Calculated properties

antipolar orthorhombic (Pbca) ZrO<sub>2</sub> co-doped with 6.25 cat.% Sc and 6.25 cat.% Ta, zero stress, one Zr<sub>28</sub>Sc<sub>2</sub>Ta<sub>2</sub>O<sub>64</sub> special quasirandom structure (SQS) / DFT (LDA) (remark: not checked against measurements) / shortest lattice parameter of the pseudocubic cell 4.970 Å / intermediate-length cell edge in the pseudocubic setting 5.018 Å / longest pseudocubic lattice constant 5.196 Å
antipolar orthorhombic (Pbca) HfO2, clamped to the polar phase's (111) plane at -2% biaxial strain, in its own lowest orientation / r²SCAN+rVV10 (remark: not checked against measurements) / shortest lattice parameter of the pseudocubic cell 4.961 Å / intermediate-length cell edge in the pseudocubic setting 5.011 Å / longest pseudocubic lattice constant 5.182 Å
tetragonal (P42/nmc) Hf0.5Zr0.5O2 with uncompensated vacancies on 3.12% of the O sites, stress-free, one quasi-random Hf16Zr16O62 cell / r²SCAN+rVV10 (remark: not checked against measurements) / shortest lattice parameter of the pseudocubic cell 5.059 Å / intermediate-length cell edge in the pseudocubic setting 5.059 Å / longest pseudocubic lattice constant 5.178 Å
ZrO<sub>2</sub>:Gd,Ce (antipolar Pbca, Gd = 6.25% of cations, Ce = 3.12% of cations, compensating V_O = 1.56% of O sites), zero stress, one Zr<sub>29</sub>Gd<sub>2</sub>CeO<sub>63</sub> special quasirandom structure (SQS) / DFT-PBEsol (remark: not checked against measurements) / shortest lattice parameter of the pseudocubic cell 5.064 Å / intermediate-length cell edge in the pseudocubic setting 5.124 Å / longest pseudocubic lattice constant 5.268 Å
tetragonal (P42/nmc) HfO2 with Ce on 6.25% of the cation sites, clamped to the polar phase's (111) plane at -2% biaxial strain, in its own lowest orientation, one quasi-random Hf30Ce2O64 cell / DFT (LDA) (remark: not checked against measurements; the tetragonal cell is distorted, and is tetragonal only on average) / shortest lattice parameter of the pseudocubic cell 5.082 Å / intermediate-length cell edge in the pseudocubic setting 5.088 Å / longest pseudocubic lattice constant 5.211 Å
ZrO<sub>2</sub>:Ca (9.38 cat%) in the monoclinic P21/c phase with compensating V_O on 4.69% of sites, zero stress, one Zr<sub>29</sub>Ca<sub>3</sub>O<sub>61</sub> special quasirandom structure (SQS) / DFT (LDA) (remark: not checked against measurements) / shortest lattice parameter of the pseudocubic cell 5.130 Å / intermediate-length cell edge in the pseudocubic setting 5.156 Å / longest pseudocubic lattice constant 5.273 Å
tetragonal (P42/nmc) ZrO2 with Y on 6.25% of the cation sites and compensating vacancies on 1.56% of the O sites, clamped to the polar phase's (111) plane at -2% biaxial strain, in its own lowest orientation, one quasi-random Zr30Y2O63 cell / DFT-PBEsol (remark: not checked against measurements) / shortest lattice parameter of the pseudocubic cell 5.067 Å / intermediate-length cell edge in the pseudocubic setting 5.077 Å / longest pseudocubic lattice constant 5.176 Å
cation–anion co-doped tetragonal ZrO<sub>2</sub> (P42/nmc) with Nb on 3.12% of cation sites and N on 1.56% of anion sites, zero stress, one Zr<sub>31</sub>NbO<sub>63</sub>N special quasirandom structure (SQS) / DFT-HSE06 (remark: not checked against measurements) / shortest lattice parameter of the pseudocubic cell 5.073 Å / intermediate-length cell edge in the pseudocubic setting 5.073 Å / longest pseudocubic lattice constant 5.204 Å
HfO<sub>2</sub> in the tetragonal P42/nmc structure with Sc replacing 12.5% of the cations, charge-balanced by vacancies on 3.12% of the O sites, zero stress, one Hf<sub>28</sub>Sc<sub>4</sub>O<sub>62</sub> special quasirandom structure (SQS) / DFT (LDA) (remark: not checked against measurements; the tetragonal cell is distorted, and is tetragonal only on average) / shortest lattice parameter of the pseudocubic cell 5.012 Å / intermediate-length cell edge in the pseudocubic setting 5.012 Å / longest pseudocubic lattice constant 5.063 Å
monoclinic (P21/c) Hf0.5Zr0.5O2 with Cd on 6.25% of the cation sites and compensating vacancies on 3.12% of the O sites, stress-free, one quasi-random Hf15Zr15Cd2O62 cell / DFT (LDA) (remark: not checked against measurements) / shortest lattice parameter of the pseudocubic cell 5.077 Å / intermediate-length cell edge in the pseudocubic setting 5.167 Å / longest pseudocubic lattice constant 5.246 Å
Sn-doped tetragonal Hf<sub>0.5</sub>Zr<sub>0.5</sub>O<sub>2</sub> (P42/nmc) with 6.25% of the cation sites substituted, lattice-matched to the polar phase's (001) plane under -2% biaxial strain, own minimum-energy orientation, cation disorder from a single Hf<sub>15</sub>Zr<sub>15</sub>Sn<sub>2</sub>O<sub>64</sub> SQS / DFT-PBEsol (remark: not checked against measurements; the tetragonal cell is distorted, and is tetragonal only on average) / shortest lattice parameter of the pseudocubic cell 4.932 Å / intermediate-length cell edge in the pseudocubic setting 5.143 Å / longest pseudocubic lattice constant 5.246 Å
polar Pca2₁ HfO<sub>2</sub> containing Al on 6.25% of cation sites together with compensating O-site vacancies on 1.56% of O sites, lattice-matched to the polar phase's (111) plane under +1% biaxial strain, own minimum-energy orientation, cation disorder from a single Hf<sub>30</sub>Al<sub>2</sub>O<sub>63</sub> SQS / DFT-r2SCAN (remark: not checked against measurements) / shortest lattice parameter of the pseudocubic cell 5.021 Å / intermediate-length cell edge in the pseudocubic setting 5.055 Å / longest pseudocubic lattice constant 5.274 Å